DFT results

compound	symmetry	system	method	remark	result
PdPtSb2	P-3m1	Sn substituting for Sb, 1 in 18	DFT-r2SCAN	-	substitution energy -0.2 eV
Pd$_9$ZrHf$_2$	P4/mmm, No. 123	neutral Zr on the Pd site (site 3 of 4), 24-atom supercell, referenced to the pure elements	DFT-HSE06	doubtful: it includes the strain energy of another functional's geometry	defect formation energy 2.7 eV
(001)-oriented W$_2$V surface	I4/mmm, No. 139	18.5 Å slab	DFT (LDA)	-	surface energy 4.9 J/m2
Mo$_5$Ta$_4$	I4/mmm, No. 139	-	DFT-PBEsol	-	density of states within about 0.2 eV of the Fermi level 0.594 states/eV per atom; shear modulus (Hill average) 101.5 GPa; Young's modulus (Hill average) 267.8 GPa; elastic constant C11 410.6 GPa; elastic constant C12 171.3 GPa; elastic constant C13 158.7 GPa
(010)-oriented In$_2$Pd$_8$La surface	P$\bar{1}$, No. 2	6.2 Å slab	N12	doubtful	density of states within about 0.2 eV of the Fermi level 0.348 states/eV per atom
(010)-oriented Fe$_3$Cr$_5$ surface	Cmmm, No. 65	3.9 Å slab	MEAM (force field)	-	surface energy 2.2 J/m2
Pb$_5$SSe$_3$Te	I4mm, No. 107	-	BLYP	-	mean electron mass 0.60 m_e
In$_3$PdZr$_{12}$	P4/mmm, No. 123	Ti on the Zr site (site 3 of 5), 4.17% Ti-doped	DFT-PBEsol	doubtful: the cells may differ in a second way, such as a distortion that only some of them made, so their differences needn't come from the stated change	density of states within about 0.4 eV of the Fermi level 1.006 states/eV per atom
Ge5Si2C	Cmm2	neutral Ge-on-C antisite, 32-atom cell	DFT-r2SCAN	-	density of states within about 0.4 eV of the Fermi level 0.035 states/eV per atom
SnPb$_5$Te$_6$	P2/m, No. 10	neutral Pb vacancy (site 2 of 3), supercell size: 24 atoms	DFT-HSE06	-	calculated widest gap near the Fermi level 0.830 eV; calculated gap between filled and empty levels 0.000 eV
YGe2TaO8	I-4m2	neutral O vacancy (site 1 of 2), 36-atom cell	DFT-r2SCAN	doubtful: the result may have an error that comes from the set-up or the analysis	mean outward shift of the defect site's first shell of neighbours -0.307 Å
GaCoY	P$\bar{6}$2m, No. 189	-	DFT-PBEsol	without LO-TO splitting	top optical phonon 204 cm-1
Pd$_9$Ca$_3$B$_2$Ge	P$\bar{3}$m1, No. 164	Ga on the B site, on 1 of 4 sublattice sites	DFT (LDA)	-	density of states within about 0.4 eV of the Fermi level 0.330 states/eV per atom
AgZn2GaS4	I-42m	(100) surface, 11.0 Å film	DFT-HSE06	-	mean distance to the nearest neighbour 2.278 Å; distance between the film's outermost nuclei 11.24 Å; shortest distance between two atoms 2.180 Å
Ag$_6$AuPd	P$\bar{6}$m2, No. 187	neutral Ag vacancy (site 2 of 2), supercell size: 24 atoms	HISS	-	density of states within about 0.4 eV of the Fermi level 0.233 states/eV per atom
Sr4SbTe2Cl	I4/mmm	-	PBEsol+D3(BJ)	-	hole mass (harmonic mean over directions) 0.458 m_e
PtNiAl2	Fm-3m	(110) surface, 4.2 Å film	DFT-r2SCAN	-	surface energy 1.5 J/m2
(11$\bar{2}$0)-oriented SnGeSiO$_6$ surface	P312, No. 149	7.2 Å slab	DFT-HSE06	doubtful: the cells may differ in a second way, such as a distortion that only some of them made, so their differences needn't come from the stated change	electron affinity 5.1 eV
(100)-oriented Al$_5$InAs$_6$ surface	C2, No. 5	18.3 Å slab	DFT-HSE06	-	electron affinity 4.1 eV
Ni$_9$PtFe$_2$	Cmmm, No. 65	-	DFT-r2SCAN	-	volume 11 Å³/atom
AlGa$_5$As$_4$Sb$_2$	P3m1, No. 156	In on the Ga site (site 1 of 5), on 1 of 20 sublattice sites	HISS	-	calculated widest gap near the Fermi level 0.698 eV; calculated gap between filled and empty levels 0.698 eV
Bi$_3$Sb$_3$S$_2$Te$_7$	P1, No. 1	freestanding sheet, number of layers: 1	HSE06+D3	doubtful	electron affinity 4.1 eV
(110)-oriented Al$_2$Co$_3$Mo surface	P4/mmm, No. 123	5.8 Å slab	DFT-r2SCAN	doubtful: it includes the strain energy of another functional's geometry	surface energy 2.7 J/m2
Sn$_2$Hg$_2$RbCs$_3$	Pm, No. 6	neutral Sn vacancy (site 1 of 2), supercell size: 32 atoms	CAM-B3LYP	doubtful	calculated widest gap near the Fermi level 2.187 eV; calculated gap between filled and empty levels 2.187 eV; net spin moment of the cell 2 μB